Simulation summary

r2SCAN gives ζ-dimanganese nitride an atomic volume of 11.1 Å³ per atom.

the RPA on formation and cohesion (on r2SCAN's orbitals) predicts that AsTeSe2 (space group P1, no. 1) (remark: from grey As) has a RPA formation energy of -0.03 eV/atom.

r2SCAN gives Ni4Pd (space group I4/mmm) a highest magnetic moment on any atom of 0.83 μ_B, a J_s of 0.66 T, a magnitude of the spin polarisation of the Fermi-level density of states of 77 % and a ferromagnetic stabilization energy relative to the lowest competing magnetic order of 12 meV per magnetic atom.

r2SCAN predicts that Lu2FeAl3 (space group R-3m) has a D_calc of 7.37 g/cc, an energy relative to the most stable decomposition products of 12 meV/atom, an energy of cohesion of 4.45 eV/atom and a density of states at the Fermi level of 0.69 per eV per atom.

r2SCAN gives BaTe2O6 (space group Cmcm, no. 63) a D_calc of 6.12 g/cc, an energy relative to the most stable decomposition products of -21 meV/atom and an energy of cohesion of 4.30 eV/atom.

DD-r2SCANH with spin-orbit coupling predicts that RbNaPbO3 (space group Cmcm, no. 63) has a calculated band gap E_g of 3.73 eV.

r2SCAN gives Mn2GaGe (space group P4/mmm, no. 123) an atomic volume of 14.8 Å³ per atom.

PBEsol+DMFT at 600 K with a fixed double counting predicts that Cs2CoSe2 (space group Ibam, no. 72) has a minimum of the magnetic-ion character at the VBM and at the CBM (DMFT, 0 if gapless or if the gap is set by a wide band) of 48 %.

r2SCAN predicts that the (110) surface of K2NHS2O6 (space group C2/c) (remark: perhaps lowered by a distortion) has an E_surf of 0.27 J/m².

derived from the RPA on the spins' coupling (on r2SCAN+U's orbitals) predicts that FeO (space group C2/c) has a RPA stabilization energy of the lowest antiferro- or ferrimagnetic order over FM of 57 meV per magnetic atom.

r2SCAN+DMFT at 600 K with a fixed double counting gives Ti5AlSb2 (space group I4/mcm) a minimum of the magnetic-ion character at the VBM and at the CBM (DMFT, 0 if gapless or if the gap is set by a wide band) of 0.00 %.

HSE06 gives NaYBeF6 (space group P2_1/m, no. 11) a calculated minimum vertical gap between the valence and conduction bands of 9.32 eV.

HSE06 gives AgMg2AlSe4 (space group Pmn21) a calculated band gap E_g of 3.05 eV.

r2SCAN predicts that chalcopyrite copper aluminium disulphide has a modulus of rigidity (G) of 38 GPa and a Young modulus of 100 GPa.

the RPA on formation and cohesion (on r2SCAN's orbitals) predicts that Be2TeSe (space group P-4m2) has a cohesive energy in the random-phase approximation of 3.50 eV/atom and a RPA formation energy of -0.76 eV/atom.

the RPA on formation and cohesion (on r2SCAN's orbitals) gives Ca2Ir6B (space group Fm-3m, no. 225) a RPA formation energy of -0.201 eV/atom and a cohesive energy in the random-phase approximation of 6.00 eV/atom.

r2SCAN+rVV10 gives La2C2F (space group C2/m, no. 12) a ΔH_f of -1.47 eV/atom.

r2SCAN predicts that the (010) surface of NbNi (space group Cmcm, no. 63) (NSP calculation) has an E_surf of 2.16 J/m².

r2SCAN predicts that the (21-31) surface of Hf2Co17 (space group R-3m, no. 166) has an E_surf of 2.51 J/m².

r2SCAN predicts that the (02-21) surface of Mg2Sc3CrS8 (space group R-3m, no. 166) (remark: may be polar) has an E_surf of 0.79 J/m².

r2SCAN with spin-orbit coupling in second variation predicts that SrFe4Sb12 (space group Im-3, no. 204) has a r2SCAN orbital moment on the atom with the largest magnetic moment of 0.057 μ_B.

r2SCAN gives β-Ti3Au (space group Pm-3n, no. 223) (NSP calculation) a ΔH_f of -0.39 eV/atom.

r2SCAN gives iron orthovanadate (FeVO4) (space group Cmcm, no. 63) a ΔH_f of -2.15 eV/atom. Measurements on FeVO4 (P-1) find a formation enthalpy of -277.72 kcal/mol (298 K).

r2SCAN+rVV10 predicts that the (001) surface of zirconium triselenide (ZrSe3) (space group P2_1/m, no. 11) has an E_surf of 0.17 J/m².

r2SCAN predicts that the (111) surface of V5Mn4Os (space group P4/mmm, no. 123) has an E_surf of 2.56 J/m².

r2SCAN+rVV10 gives Ag2SiS3 (space group P2_1/c, no. 14) an atomic volume of 20.9 Å³ per atom.

r2SCAN predicts that the (01-1) surface of Na4Fe3AlO8 (space group P1, no. 1) (remark: may be polar) has an E_surf of 1.07 J/m².

r2SCAN predicts that Sc3In2Te6 (space group C2/m, no. 12) has an atomic volume of 31.5 Å³ per atom.

r2SCAN predicts that ScZr3N (space group Pm-3m, no. 221) has a magnetic moment per atom of 0.00 μB per atom.

r2SCANh predicts that Ruddlesden–Popper Sr3V2O7 (space group I4/mmm, no. 139) has a ΔH_f of -3.07 eV/atom.

r2SCAN+rVV10 predicts that the (101) surface of Sc4AsTe3 (space group I4/mmm, no. 139) has an E_surf of 0.74 J/m².

AFQMC on cohesion (with the RPA's size correction) predicts that β-KSiH3 (space group Pnma) has an E_coh (AFQMC) of 2.72 eV/atom and a relative correlation contribution to the cohesive energy of 29 %.